Computed values

PET-OMAD-S (machine-learned potential) gives titanium monosilicide in P4/mmm (in the TiAl lattice) (remark: without LO-TO splitting) a highest phonon wavenumber at q = 0 (without LO–TO splitting) of 252 cm⁻¹. PET-MAD-S 1.6 (machine-learned potential) predicts that In2Ga2As3Sb in Amm2 (remark: without LO-TO splitting) has a highest phonon wavenumber at q = 0 (without LO–TO splitting) of 233 cm⁻¹. PET-OMAD-S (machine-learned potential) gives Sc2SiGe in Amm2 a minimum optical phonon frequency ω_min at the Γ point (imaginary modes negative) of 146.4 cm⁻¹. PBEsol predicts that Cd4HgS5 in I-4 has an E_f of -0.55 eV/atom.